- α-AlF3(01-12) at its sixfold site, reaction Al* + 3 F* + pyridine(g) → Al vacancy + AlF3(py)(g) (py = pyridine) at a top Al atom (originally bonded to 6 F), 1.92 nm² cell: r2SCAN+rVV10 (remark: not checked against measurements) net reaction energy per atom removed 3.75 eV
- MgF$_{2}$ bulk phase (space group P42/mnm), etch reaction MgF2(s) + N2H4(g) → MgF2(N2H4)(g): r2SCAN+rVV10 net reaction energy per atom removed 2.97 eV
- MgCl$_{2}$(10-14), reaction Mg* + 2 Cl* + 2 Htfac(g) → Mg vacancy + Mg(tfac)2(g) + 2 HCl(g) (tfac = trifluoroacetylacetonate) at a top Mg atom (originally bonded to 5 Cl), lateral cell area of 1.56 nm²: rev-vdW-DF2//r2SCAN+rVV10 (remark: r2SCAN+rVV10 missed its lab check on which materials etch) net reaction energy per atom removed 1.90 eV
- SrF$_{2}$(111), reaction Sr* + 2 F* + HBr(g) → Sr vacancy + SrFBr(g) + HF(g) at a top Sr atom (originally bonded to 7 F), lateral cell area of 1.29 nm²: ωB97M-V//r2SCAN+rVV10 (remark: r2SCAN+rVV10 missed its lab check on which materials etch) net reaction energy per atom removed 6.38 eV
- ZnF$_{2}$(110), reaction Zn* + 2 F* + 2 iPrOH(g) → Zn vacancy + Zn(OiPr)2(g) + 2 HF(g) at a top Zn atom (originally bonded to 5 F), lateral cell area of 1.65 nm²: r2SCAN+rVV10 (remark: this method missed its lab check on which materials etch) net reaction energy per atom removed 4.62 eV
- non-crystalline ZrF$_{4}$, reaction Zr* + 4 F* + CH3OH(g) → Zr vacancy + ZrF3(OCH3)(g) + HF(g) at a top Zr atom (originally bonded to 6 F), lateral cell area of 1.39 nm²: HSE06-D3(BJ)//r2SCAN+rVV10 (remark: r2SCAN+rVV10 missed its lab check on which materials etch; one site of one small amorphous model) net reaction energy per atom removed 3.05 eV
- fluorinated monoclinic HfO2(-111), with 18.3 F per nm², reaction Hf* + 4 F* + 3 SiBr4(g) → Hf vacancy + HfFBr3(g) + 3 SiFBr3(g) at a top Hf atom (originally bonded to 6 F; already out on the surface, 6.3 Å from its lattice site), in a rebuilt form of the surface, 1.31 nm² cell: rev-vdW-DF2//r2SCAN+rVV10 (remark: r2SCAN+rVV10 missed its lab check on which materials etch; the surface has many rebuilt forms, and lower ones may exist; the surface is metastable, as it has a lower form) net reaction energy per atom removed 1.23 eV
- fluorinated α-Al2O3(0001), with 15.3 F per nm², reaction Al* + 3 F* + CH3SH(g) → Al vacancy + AlF2(SCH3)(g) + HF(g) at a top Al atom (originally bonded to 3 O and 3 F), 1.37 nm² cell: rev-vdW-DF2//r2SCAN+rVV10 (remark: r2SCAN+rVV10 missed its lab check on which materials etch) net reaction energy per atom removed 4.71 eV